DFT results

pristine (100) surface of TiN, reaction [C4H10Si]H* + Ru(EtCp)2 → [C4H10Si]Ru(EtCp)* + EtCpH (Ru(EtCp)2 = bis(ethylcyclopentadienyl)ruthenium) at a full inhibitor layer of butylsilane (bound by SiH3(nBu) → SiC4H11* + ½ H2; 5.6 per nm²), less one molecule per cell,, 1.78 nm² cell; r2SCAN+rVV10 (remark: not checked against measurements; from a constrained structure, not a true saddle; other bonds change too); E_TS relative to the separated reactants: 5.14 eV; activation barrier relative to the adsorbed state: 5.77 eV
bare W(110), reaction [C4H10O3Si]H* + Hf(NMe2)4 → [C4H10O3Si]Hf(NMe2)3* + HNMe2 (Hf(NMe2)4 = tetrakis(dimethylamido)hafnium) at a full inhibitor layer of butyltrihydroxysilane (bound by Si(nBu)(OH)3 → SiC4H11O3* + ½ H2; 5.4 per nm²), less one molecule per cell,, 1.48 nm² cell; optB88-vdW//r2SCAN+rVV10 (remark: not checked against measurements; the reference layer relaxed to a lower form); E_TS relative to the separated reactants: 0.53 eV; activation barrier relative to the adsorbed state: 1.35 eV; reaction energy from the separated reactants to the adsorbed products: 0.12 eV; energy of the separated products relative to the separated reactants: 0.09 eV